Simulation summary

Crystal; Symmetry; Method; Result
La2RhIrIn4; Amm2; DFT (r2SCAN); "⟨V_Bader⟩(La) 22.9 Å^3; ⟨V_Bader⟩(Rh) 23.0 Å^3; ⟨V_Bader⟩(Ir) 25.9 Å^3; ⟨V_Bader⟩(In) 22.9 Å^3"
Ba2RuAgN; No. 123; r²SCAN+rVV10; "⟨V_Bader⟩(Ba) 26.4 Å^3; ⟨V_Bader⟩(Ru) 26.4 Å^3; ⟨V_Bader⟩(Ag) 32.4 Å^3; ⟨V_Bader⟩(N) 13.1 Å^3"
Tl2B2S5; No. 63; r²SCAN+rVV10; "⟨V_Bader⟩(Tl) 30.5 Å^3; ⟨V_Bader⟩(B) 4.3 Å^3; ⟨V_Bader⟩(S) 28.6 Å^3"
La3Mg2Pd3In; No. 38; DFT (r2SCAN); "⟨V_Bader⟩(La) 24.1 Å^3; ⟨V_Bader⟩(Mg) 9.4 Å^3; ⟨V_Bader⟩(Pd) 33.4 Å^3; ⟨V_Bader⟩(In) 26.3 Å^3"
LuOsB2; No. 62; DFT (r2SCAN); "⟨V_Bader⟩(Lu) 12.4 Å^3; ⟨V_Bader⟩(Os) 17.9 Å^3; ⟨V_Bader⟩(B) 8.6 Å^3"
UPdGa; P-62m; DFT (r2SCAN); "⟨V_Bader⟩(U) 21.5 Å^3; ⟨V_Bader⟩(Pd) 21.0 Å^3; ⟨V_Bader⟩(Ga) 17.3 Å^3"
V3CoRh6; No. 11; DFT (r2SCAN); "⟨V_Bader⟩(V) 9.4 Å^3; ⟨V_Bader⟩(Co) 10.8 Å^3; ⟨V_Bader⟩(Rh) 15.6 Å^3"
CsTmZnSe3; No. 63; r²SCAN+rVV10; "⟨V_Bader⟩(Cs) 37.0 Å^3; ⟨V_Bader⟩(Tm) 14.9 Å^3; ⟨V_Bader⟩(Zn) 14.0 Å^3; ⟨V_Bader⟩(Se) 35.8 Å^3"
BaAuP; No. 63; r²SCAN+rVV10; "⟨V_Bader⟩(Ba) 26.5 Å^3; ⟨V_Bader⟩(Au) 27.7 Å^3; ⟨V_Bader⟩(P) 27.6 Å^3"
Y3RuBr3; No. 11; r²SCAN+rVV10; "⟨V_Bader⟩(Y) 17.0 Å^3; ⟨V_Bader⟩(Ru) 31.9 Å^3; ⟨V_Bader⟩(Br) 37.4 Å^3"
BaAgO2; No. 123; DFT (r2SCAN); "⟨V_Bader⟩(Ag) 17.9 Å^3; ⟨V_Bader⟩(Ba) 22.6 Å^3; ⟨V_Bader⟩(O) 13.3 Å^3"
Rb5Fe3O6; No. 122; r²SCAN+U; "⟨V_Bader⟩(Rb) 25.5 Å^3; ⟨V_Bader⟩(Fe) 14.1 Å^3; ⟨V_Bader⟩(O) 17.9 Å^3"
NiInGaF6; No. 149; r²SCAN+U; "⟨V_Bader⟩(Ni) 9.0 Å^3; ⟨V_Bader⟩(In) 31.0 Å^3; ⟨V_Bader⟩(Ga) 6.5 Å^3; ⟨V_Bader⟩(F) 15.1 Å^3"
Ni2PdGe2; No. 71; DFT (r2SCAN); "⟨V_Bader⟩(Ni) 11.3 Å^3; ⟨V_Bader⟩(Pd) 16.7 Å^3; ⟨V_Bader⟩(Ge) 14.0 Å^3"
Sc2Hf3Zr; C2/c; DFT (r2SCAN); "⟨V_Bader⟩(Sc) 13.7 Å^3; ⟨V_Bader⟩(Hf) 30.1 Å^3; ⟨V_Bader⟩(Zr) 21.2 Å^3"
NiPt9Zn2; No. 123; DFT (r2SCAN); "⟨V_Bader⟩(Ni) 9.9 Å^3; ⟨V_Bader⟩(Pt) 16.2 Å^3; ⟨V_Bader⟩(Zn) 9.7 Å^3"
K2Sr2TeO6; C2/m; DFT (r2SCAN); "⟨V_Bader⟩(K) 21.1 Å^3; ⟨V_Bader⟩(Sr) 17.6 Å^3; ⟨V_Bader⟩(Te) 8.9 Å^3; ⟨V_Bader⟩(O) 17.4 Å^3"
Sc2NbSi2; No. 127; DFT (r2SCAN); "⟨V_Bader⟩(Sc) 11.2 Å^3; ⟨V_Bader⟩(Nb) 22.1 Å^3; ⟨V_Bader⟩(Si) 23.1 Å^3"
La8As3NTe4; No. 166; r²SCAN+rVV10; "⟨V_Bader⟩(La) 23.6 Å^3; ⟨V_Bader⟩(As) 34.4 Å^3; ⟨V_Bader⟩(N) 21.1 Å^3; ⟨V_Bader⟩(Te) 41.7 Å^3"
CuZn2IrO6; No. 14; r²SCAN+U; "⟨V_Bader⟩(Cu) 9.9 Å^3; ⟨V_Bader⟩(Zn) 9.1 Å^3; ⟨V_Bader⟩(Ir) 10.6 Å^3; ⟨V_Bader⟩(O) 11.0 Å^3"
Ca2Rh5Ge4; No. 69; DFT (r2SCAN); "⟨V_Bader⟩(Ca) 14.2 Å^3; ⟨V_Bader⟩(Rh) 20.7 Å^3; ⟨V_Bader⟩(Ge) 16.8 Å^3"
BaMg9Zn3; No. 12; DFT (r2SCAN); "⟨V_Bader⟩(Ba) 29.7 Å^3; ⟨V_Bader⟩(Mg) 13.8 Å^3; ⟨V_Bader⟩(Zn) 43.2 Å^3"
MgAlON; No. 29; DFT (r2SCAN); "⟨V_Bader⟩(Mg) 5.1 Å^3; ⟨V_Bader⟩(Al) 3.8 Å^3; ⟨V_Bader⟩(O) 17.1 Å^3; ⟨V_Bader⟩(N) 18.5 Å^3"
MgHgP2O7; No. 2; DFT (r2SCAN); "⟨V_Bader⟩(Mg) 4.8 Å^3; ⟨V_Bader⟩(Hg) 18.1 Å^3; ⟨V_Bader⟩(P) 2.7 Å^3; ⟨V_Bader⟩(O) 14.1 Å^3"